Calculations on a Ga atom (bonded to 4 O at 1.81 to 1.91 Å) in a-In-Ga-O (cation ratio In:Ga = 1:5) (pristine structure from quench run 6) with r²SCAN with semicore states (remark: such values missed their lab check; a learned potential made the glass) yield a ⁷¹Ga quadrupole coupling constant (C_Q) of 29.1 MHz.

Calculations on a Ga atom (bonded to 4 O; 3.05 Å from the defect) at an O vacancy holding one H (charge +1; as H on metal; the missing O was bonded to 3 Ga; nearest metals Ga at 1.9 Å, Ga at 2.1 Å, Ga at 2.1 Å, Ga at 3.0 Å and Ga at 3.2 Å) in non-crystalline Ga2O3 with HSE06 on r²SCAN geometries (remark: such values missed their lab check; a learned potential made the glass) yield a ⁷¹Ga quadrupole coupling constant (C_Q) of -23.0 MHz.

With HSE06 on r²SCAN geometries, we obtain for a Ga atom (bonded to 5 O; 3.33 Å from the defect) at interstitial H (charge +1; as a hydroxyl; nearest metals Ga at 2.4 Å, Ga at 2.5 Å, In at 3.0 Å, Ga at 3.2 Å and Ga at 3.3 Å) in a-In-Ga-O (cation ratio In:Ga = 1:2) (remark: such values missed their lab check; a learned potential made the glass; includes a lasting rearrangement of the glass) a ⁷¹Ga quadrupole coupling constant (C_Q) of 17.3 MHz.

With r²SCAN, we obtain for a Ga atom (neighbours O at 1.83, 1.90 and 1.92 Å; H at 1.59 Å; nearest metal In at 3.18 Å; 1.59 Å from the defect) at an O vacancy holding two H (charge +2; as one H on metal and a hydroxyl; the missing O was bonded to 1 In and 2 Ga; nearest metals Ga at 2.0 Å, Ga at 2.1 Å, In at 2.4 Å, In at 3.0 Å and Ga at 3.7 Å) in amorphous In-Ga oxide (In:Ga = 2:1) (remark: such values missed their lab check; a learned potential made the glass; the sign means little, as η is near 1) a ⁷¹Ga quadrupole coupling constant (C_Q) of -20.5 MHz and an EFG asymmetry parameter η of 0.97.

Calculations on a Ga atom (bonded to 4 O; 2.43 Å from the defect) at an O vacancy (charge 0; the missing O was bonded to 3 Ga; nearest metals Ga at 1.4 Å, Ga at 1.7 Å, Ga at 2.4 Å, Ga at 3.5 Å and In at 3.6 Å) in amorphous InGaZnO_x (In/Ga/Zn molar ratio 1/4/1) with r²SCAN (remark: such values missed their lab check; a learned potential made the glass) yield a ⁷¹Ga quadrupole coupling constant (C_Q) of 26.3 MHz and an EFG asymmetry parameter η of 0.47.

With r²SCAN, we obtain for a Ga atom (bonded to 4 O; 3.36 Å from the defect) at an O vacancy with one H 2.5 Å away (charge -1; as H on metal; the missing O was bonded to 1 In and 2 Zn; the metals nearest to the vacant site are Zn at 1.2 Å, In at 1.9 Å, Zn at 2.8 Å, Ga at 3.1 Å and Ga at 3.4 Å) in amorphous InGaZnO4 of low density (5.24 g/cm³) (remark: such values missed their lab check; a learned potential made the glass; metals trap two of the electrons, and in HSE06 such forms are almost never as stable as charge +1) a ⁷¹Ga quadrupole coupling constant (C_Q) of 7.4 MHz and an EFG asymmetry parameter η of 0.83.

Calculations on a Ga atom (bonded to 4 O at 1.79 to 1.88 Å) (the lower in coupling of 2 such) in amorphous Ga-Zn oxide (Ga:Zn = 5:1) (defect-free, quenched sample 8) with LAK on r²SCAN geometries (remark: such values missed their lab check; a learned potential made the glass) yield a ⁷¹Ga quadrupole coupling constant (C_Q) of -18.5 MHz.

With HSE06 on r²SCAN geometries, we obtain for a Ga atom (bonded to 4 O; to 5 O without the defect; 2.80 Å from the defect) at interstitial H (charge -1; as a hydroxyl; nearest metals Ga at 2.4 Å, Zn at 2.7 Å, Ga at 2.8 Å, Ga at 3.0 Å and Ga at 3.0 Å) in a-Ga-Zn-O (cation ratio Ga:Zn = 2:1) (remark: such values missed their lab check; a learned potential made the glass; metals trap two of the electrons) a ⁷¹Ga quadrupole coupling constant (C_Q) of -18.9 MHz.

With LAK on r²SCAN geometries, we obtain for a Ga atom (bonded to 5 O; 3.79 Å from the defect) at interstitial H (charge -1; as H on metal; nearest metals Ga at 1.6 Å, In at 1.9 Å, Ga at 2.9 Å, In at 3.3 Å and Ga at 3.4 Å) in amorphous InGaZnO_x (In/Ga/Zn molar ratio 2/3/1) (remark: such values missed their lab check; a learned potential made the glass; usually not the lowest form at this charge; includes a lasting rearrangement of the glass) a ⁷¹Ga quadrupole coupling constant (C_Q) of -9.3 MHz.

Calculations on a Ga atom (bonded to 4 O; to 5 O without the defect; 2.09 Å from the defect) at an O vacancy (charge +2; the missing O was bonded to 2 Ga and 1 Zn; nearest metals Ga at 2.0 Å, Ga at 2.1 Å, Zn at 2.1 Å, Ga at 2.2 Å and Ga at 3.2 Å) in a-Ga-Zn-O (cation ratio Ga:Zn = 1:1) with HSE06 on r²SCAN geometries (remark: such values missed their lab check; a learned potential made the glass; includes a lasting rearrangement of the glass) yield a ⁷¹Ga quadrupole coupling constant (C_Q) of -17.6 MHz.

With HSE06 on r²SCAN geometries, we obtain for a Ga atom (bonded to 5 O; 3.10 Å from the defect) at interstitial H (charge -1; as a hydroxyl; nearest metals Ga at 2.4 Å, In at 2.7 Å, In at 2.8 Å, Ga at 3.0 Å and Ga at 3.1 Å) in amorphous In-Ga oxide (In:Ga = 1:1) (remark: such values missed their lab check; a learned potential made the glass; it may ionize in a larger cell; metals trap two of the electrons, and in HSE06 such forms are almost never as stable as charge +1) a ⁷¹Ga quadrupole coupling constant (C_Q) of 21.9 MHz.

With HSE06 on r²SCAN geometries, we obtain for a Ga atom (bonded to 4 O; 3.66 Å from the defect) (the lower in coupling of 2 such) at interstitial H (charge -1; as H on metal; nearest metals Ga at 1.6 Å, Ga at 2.4 Å, Zn at 3.0 Å, Zn at 3.2 Å and Zn at 3.3 Å) in amorphous Ga-Zn oxide (Ga:Zn = 1:2) (remark: such values missed their lab check; a learned potential made the glass; usually not the lowest form at this charge; includes a lasting rearrangement of the glass) a ⁷¹Ga quadrupole coupling constant (C_Q) of -7.3 MHz.

Calculations on a Ga atom (bonded to 5 O at 1.85 to 2.01 Å) in amorphous In-Ga-Zn oxide (In:Ga:Zn = 3:1:1) (defect-free, quenched sample 8) with LAK on r²SCAN geometries (remark: such values missed their lab check; a learned potential made the glass; the sign means little, as η is near 1) yield a ⁷¹Ga quadrupole coupling constant (C_Q) of 22.5 MHz.

Calculations on a Ga atom (bonded to 4 O at 1.82 to 1.86 Å) in amorphous InGaZnO_x (In/Ga/Zn molar ratio 1/2/1) (pristine structure from quench run 8) with LAK on r²SCAN geometries (remark: such values missed their lab check; a learned potential made the glass) yield a ⁷¹Ga quadrupole coupling constant (C_Q) of 9.4 MHz.

With r²SCAN, we obtain for a Ga atom (bonded to 5 O; 2.56 Å from the defect) at interstitial H (charge -1; as a hydroxyl; nearest metals Ga at 2.6 Å, In at 2.7 Å, In at 2.8 Å, In at 3.0 Å and In at 3.4 Å) in amorphous InGaZnO_x (In/Ga/Zn molar ratio 3/2/1) (remark: such values missed their lab check; a learned potential made the glass; it may ionize in a larger cell; metals trap two of the electrons, and in HSE06 such forms are almost never as stable as charge +1) a ⁷¹Ga quadrupole coupling constant (C_Q) of -27.2 MHz and an EFG asymmetry parameter η of 0.36.